r2SCAN+rVV10 predicts that ScAlPo3 (space group Ama2) has an avg. Bader charge (Sc) of 1.63 e, an avg. Bader charge (Al) of 1.75 e and an avg. Bader charge (Po) of -1.13 e.

r2SCAN+rVV10 predicts that AuSn4As2 (space group P-1) has an avg. Bader charge (Au) of -0.86 e, an avg. Bader charge (Sn) of 0.57 e and an avg. Bader charge (As) of -0.70 e.

r²SCAN gives Ti6PdAs2 (space group P-62m) an avg. Bader charge (Ti) of 1.04 e, an avg. Bader charge (Pd) of -2.38 e and an avg. Bader charge (As) of -1.93 e.

r2SCAN+rVV10 gives C20H18B2N2O12 (space group P-1) an avg. Bader charge (C) of 0.38 e, an avg. Bader charge (H) of 0.35 e, an avg. Bader charge (B) of 2.32 e, an avg. Bader charge (O) of -1.32 e and an avg. Bader charge (N) of -1.38 e.

r²SCAN predicts that LuTiGe (space group P4/nmm) has an avg. Bader charge (Lu) of 1.47 e, an avg. Bader charge (Ti) of 0.73 e and an avg. Bader charge (Ge) of -2.20 e.

r²SCAN gives Mg3Ir2Al (space group Fd-3m) an avg. Bader charge (Mg) of 1.53 e, an avg. Bader charge (Ir) of -3.28 e and an avg. Bader charge (Al) of 1.98 e.

r²SCAN predicts that Pd (space group Im-3m) has an avg. Bader charge (Pd) of 0.00 e.

r²SCAN gives BaRuO4F (space group P-1) an avg. Bader charge (Ba) of 1.72 e, an avg. Bader charge (Ru) of 2.28 e, an avg. Bader charge (O) of -0.79 e and an avg. Bader charge (F) of -0.82 e.

r²SCAN predicts that Rh5Pt6In (space group Cmmm) has an avg. Bader charge (Rh) of 0.15 e, an avg. Bader charge (Pt) of -0.30 e and an avg. Bader charge (In) of 1.02 e.

r2SCAN+U gives NaCo(CO3)(PO4) (space group P21) an avg. Bader charge (Na) of 0.91 e, an avg. Bader charge (Co) of 1.74 e, an avg. Bader charge (C) of 2.38 e, an avg. Bader charge (P) of 3.87 e and an avg. Bader charge (O) of -1.27 e.

r²SCAN gives Sr2GdRuO6 (space group I4/m) an avg. Bader charge (Sr) of 1.63 e, an avg. Bader charge (Gd) of 2.09 e, an avg. Bader charge (Ru) of 2.16 e and an avg. Bader charge (O) of -1.25 e.

r²SCAN predicts that YSc5In4 (space group P4/mmm) has an avg. Bader charge (Sc) of 1.01 e and an avg. Bader charge (In) of -1.34 e.

r²SCAN predicts that TiNbNi14 (space group P4/mmm) has an avg. Bader charge (Ti) of 1.47 e, an avg. Bader charge (Nb) of 1.26 e and an avg. Bader charge (Ni) of -0.20 e.

r2SCAN+rVV10 gives ikunolite (Bi4S3) (space group R-3m) an avg. Bader charge (Bi) of 0.69 e and an avg. Bader charge (S) of -0.93 e.

r²SCAN predicts that MgAg7In4 (space group P-1) has an avg. Bader charge (Mg) of 1.53 e, an avg. Bader charge (Ag) of -0.31 e and an avg. Bader charge (In) of 0.16 e.

r²SCAN gives MgPd15In4 (space group P4/mmm) an avg. Bader charge (Mg) of 1.62 e, an avg. Bader charge (Pd) of -0.34 e and an avg. Bader charge (In) of 0.85 e.